Q: What does transition-state theory on r²SCAN+rVV10 (no better than guessing on published processes) give for the initial uptake of (cyclopentadienyl)tris(dimethylamido)hafnium with no inhibitor on Si(100)-(2×1) with H-Si-Si-H dimers versus OH-terminated amorphous SiO2 (4.1 groups/nm²) (P_prec = 10 Pa) (remark: this method missed its lab check on sticking probabilities; first steps on ideal surfaces, not a film's selectivity; one patch of a glass that a learned potential made; the slab has a lower form; this approach missed its lab check on selectivity)?
A: The common logarithm of the H-terminated Si to SiO2 uptake-rate ratio at T = 150 °C is -6.3, the common logarithm of the H-terminated Si to SiO2 uptake-rate ratio at T = 250 °C is -6.3 and the common logarithm of the H-terminated Si to SiO2 uptake-rate ratio at T = 350 °C is -6.3.